Simulation summary

TaTi<sub>3</sub>Si<sub>4</sub> (Pmmm), ε_[001] = +2%, uniaxial by PW91 => calculated energy band gap 0.00 eV
ordered Hf<sub>0.5</sub>Zr<sub>0.5</sub>O<sub>2</sub> (P2<sub>1</sub>), (001) plane strained biaxially by +1.2% by HSE06@PBE => calculated energy band gap 5.95 eV
CoNi2Si6 (Immm), +2% uniaxial strain along [010], other dimensions held by r2SCAN+rVV10 => calculated energy band gap 0.00 eV
rock salt ScN by hybrid DFT (HSE06) => calculated energy band gap 0.91 eV; vs observed: band gap = 0.9 eV